Calculated properties

TiSi2 on Si(001) by r²SCAN => interface energy 1.54 J/m²
PtAl2–GaAs(110) interface by r²SCAN => interface energy 0.94 J/m²
Ni3Si–Si(111) interface, with Ag segregation by r²SCAN => interface energy 0.70 J/m²
Hf4CuSi4–Si(110) interface by r²SCAN => interface energy 0.79 J/m²
Mo3Si on ZnSe(110) by r²SCAN => interface energy 1.88 J/m²
Zr2Ni–GaN(10-10) interface by r²SCAN => interface energy -0.83 J/m²
NbO on InP(001) by r²SCAN => interface energy -0.35 J/m²
ErSi–GaP(001) interface by r²SCAN => interface energy -0.16 J/m²
ZrSi–InAlAs2(001) interface by r²SCAN => interface energy 0.56 J/m²
TiSi2–BAs(110) interface by r²SCAN => interface energy 1.04 J/m²
PtSi on CdTe(001) by r²SCAN => interface energy 0.85 J/m²
W–F-terminated diamond(110) interface by r²SCAN => interface energy -1.10 J/m²